Q: What does r2SCAN give for an O atom (bonded to 1 In and 2 Ga; 3.64 Å from the defect) at an O vacancy (charge +2; the missing O was bonded to 1 In, 2 Ga and 1 Zn; nearest metals Ga at 2.3 Å, In at 2.4 Å, Ga at 2.5 Å, Ga at 2.8 Å and Zn at 2.9 Å) in amorphous InGaZnO4 (remark: not checked against measurements; a learned potential made the glass; without the cell's charged background, about 0.2 eV higher per unit of positive charge; with the core hole its sign may differ)?
A: The initial-state ΔBE(O 1s) vs. the O mean in the defect-free film is 0.22 eV and the initial-state O 1s core-level binding energy shift relative to the same atom in the defect-free structure is 0.05 eV.